Calculated properties

Within r2SCAN+rVV10//rev-vdW-DF2, the reaction Ti(cyclo[CCHCHCHCHCH])(C6H6)* → Ti(C6H6)* + cyclo[CCHCHCHCHCH]* on Si/Ti-terminated C54-TiSi2(131) (axes a < b < c) (remark: the same calculation in rev-vdW-DF2 missed its lab check) is found to have an activation energy (Ea) relative to the adsorbed reactant state of 0.83 eV.